DFT results

## Al2AsSb (space group #160), neutral As monovacancy, 28-atom supercell
GGA-PBE results
mean outward shift of the defect site's first shell of neighbours: -0.158 Å
largest shift of a host atom: 0.964 Å

## MgCdSSe (space group #25), neutral Cd monovacancy, 32-atom supercell
GGA-PBEsol results
mean outward shift of the defect site's first shell of neighbours: -0.382 Å
largest shift of a host atom: 0.875 Å

## Mg2Zn3O5 (space group #160), neutral Zn monovacancy (site 1 of 3), 30-atom supercell
GGA-PBE results
mean outward shift of the defect site's first shell of neighbours: 0.245 Å
largest shift of a host atom: 0.267 Å

## SiSn (space group Imm2), neutral Si vacancy, 32-atom cell
GGA-PBE results
mean outward shift of the defect site's first shell of neighbours: -0.280 Å
largest shift of a host atom: 0.360 Å

## Au7Cu (space group C2/m), neutral Au vacancy (site 3 of 4), 24-atom cell
GGA-PBE results
mean outward shift of the defect site's first shell of neighbours: -0.043 Å
largest shift of a host atom: 0.096 Å

## MgCdZnTe3 (space group #156), neutral Zn-on-Mg antisite defect (site 2 of 2), 48-atom supercell
r2SCAN meta-GGA results
mean outward shift of the defect site's first shell of neighbours: -0.102 Å
largest shift of a host atom: 0.104 Å

## calcite-type gallium orthoborate (space group #167), neutral B-on-Ga antisite defect, 40-atom supercell
GGA-PBE results
mean outward shift of the defect site's first shell of neighbours: -0.054 Å
largest shift of a host atom: 0.224 Å

## Ga4Al2N3P3 (space group P3m1), neutral N vacancy (site 1 of 3), 36-atom cell
GGA-PBEsol results
mean outward shift of the defect site's first shell of neighbours: -0.098 Å
largest shift of a host atom: 0.776 Å

## Pd3Ru (space group #194), neutral Pd-on-Ru antisite defect, 24-atom supercell
GGA-PBEsol results
mean outward shift of the defect site's first shell of neighbours: 0.024 Å
largest shift of a host atom: 0.026 Å

## YGaAl2N4 (space group #156), neutral N monovacancy (next to 3 Al and 1 Ga), 32-atom supercell
GGA-PBE results
mean outward shift of the defect site's first shell of neighbours: 0.013 Å
largest shift of a host atom: 0.194 Å

## Ti4BNS2 (space group #164), neutral Ti monovacancy (6-fold site), 32-atom supercell
GGA-PBEsol results
mean outward shift of the defect site's first shell of neighbours: -0.031 Å
largest shift of a host atom: 0.062 Å

## GaAlN2 (space group P3m1), neutral N vacancy (next to 1 Al and 3 Ga), 36-atom cell
GGA-PBEsol results
mean outward shift of the defect site's first shell of neighbours: -0.064 Å
largest shift of a host atom: 0.102 Å